Within transition-state theory on optB88-vdW//r2SCAN+rVV10 (no better than guessing on published processes), the initial uptake of bis(ethylcyclopentadienyl)ruthenium after the inhibitor butanoic acid (100 Pa; a layer with a one-molecule gap in each cell wherever it stays, which leaves SiOCH with none) on bare Ru(0001) vs. methylated a-SiO2 as a SiOCH model (2.8 nm⁻² Si-CH3, 1.4 nm⁻² OH) (precursor at 10 Pa) (remark: r2SCAN+rVV10 missed its lab check on sticking probabilities; first steps on ideal surfaces, not a film's selectivity; one patch of a glass that a learned potential made; the limits are for a further step that takes 1 s or no time; the slab may have a lower form; this approach missed its lab check on selectivity; uptake on Ru(0001) is rough; uptake on SiOCH may be too high) is found to have a log10 uptake-rate ratio, Ru(0001) over SiOCH, at 150 °C (lower bound) of -9.3 and an upper bound of log_10(r_Ru(0001)/r_SiOCH), r = uptake rate, at 150 °C of -5.6.
*NbI5 + *SiH3 → *NbI4 + *SiH3I on Si-terminated NbSi2(10-12) was studied in harmonic transition-state theory on optB88-vdW//rev-vdW-DF2 (remark: the same calculation in rev-vdW-DF2 missed its lab check on barriers; only an estimate, as no saddle converged), where its log10 of the forward rate coefficient in s⁻¹ per surface site at 200 °C, for unit coverages of the reactants equals 2.9, its log10 of the forward rate coefficient in s⁻¹ per surface site at 300 °C, for unit coverages of the reactants equals 4.6 and its log10 of the forward rate coefficient in s⁻¹ per surface site at 400 °C, for unit coverages of the reactants equals 5.8.
Within dielectric-dependent range-separated hybrid r2SCAN, free-standing Janus WSSe ML (2H) containing P at one S site is found to have a most stable charge state for EF at midgap of -1 e, a most positive stable charge state of 0.00 e and a lowest thermodynamically stable charge state of -1 e.
The reaction [C4H8O]H* + HfCl4 → [C4H8O]HfCl3* + HCl at a full inhibitor layer of butanal (bound by butanal + H* → C4H9O*; 3.0 per nm²) on hydroxylated m-ZrO2(-111) with 4.5 bridging OH/nm² (1.33 nm² cell) was studied in r2SCAN+rVV10 (remark: an unconfirmed saddle), where its Bader charge on the reacting H atom in the transition state equals 0.48 e, its Bader charge on the reacting O atom in the transition state equals -1.21 e, its Bader charge on the reacting Hf atom in the transition state equals 2.55 e and its Bader charge on the reacting Cl atom in the transition state equals -0.52 e.